Computed values

Task: estimate the MS-PBEl result for Fr$_{4}$Mg$_{2}$SeS$_{3}$ [Cm].
Answer: formation enthalpy -1.3 eV/atom

Q: What does r2SCAN+rVV10 give for ZrTa$_{2}$C [Cmmm] (remark: doubtful: it includes the strain energy of another functional's geometry)?
A: The formation enthalpy is -0.5 eV/atom.

Q: What does MACE-MPA-0+D3(BJ) (machine-learned potential) give for TiVCoAl [F-43m]?
A: The formation enthalpy is -0.3 eV/atom.

Task: estimate the optB88-vdW result for RbGeF2Cl [P21/m] (remark: doubtful: it includes the strain energy of another functional's geometry).
Answer: formation enthalpy -2.3 eV/atom

Task: estimate the rVV10 result for NbMo$_{3}$S$_{4}$Se$_{4}$ [P-6m2].
Answer: formation enthalpy -0.8 eV/atom

Q: What does HSE give for Nb5WMn4 [P4/mmm] (remark: doubtful: it includes the strain energy of another functional's geometry)?
A: The formation enthalpy is 0.5 eV/atom.

Task: estimate the HSE result for Ge8Sn4SeSTe10 [No. 8] (remark: doubtful: it includes the strain energy of another functional's geometry).
Answer: formation enthalpy -0.1 eV/atom

Q: What does HSE06+D3(BJ) give for Zr$_{2}$Sn$_{2}$SSe$_{7}$ [P3m1] (remark: doubtful: it includes the strain energy of another functional's geometry)?
A: The formation enthalpy is -1.0 eV/atom.